Computed values

Compound  Symmetry  Method  Result
Sc4Hf3Zr2  P3m1  DFT (r2SCAN)  V/N 24 A^3/atom
orthorhombic Ti6IrZn5  Cmmm  DFT (r2SCAN)  ΔHf -0.4 eV per atom